Computed values

Formula; System; Theory; Remark; Lowest segregation energy, referenced to a substitutional site in bulk NiAl (negative values favour segregation) [eV]
Σ5 (310)[001] symmetric tilt coincidence-site-lattice boundary in CsCl-type NiAl with Cl occupying the Al site; solute concentration at the boundary of 1 atom/0.78 nm²; GGA-PBEsol; "not checked against measurements; the solute relaxes over 1 Å off that site"; -1.84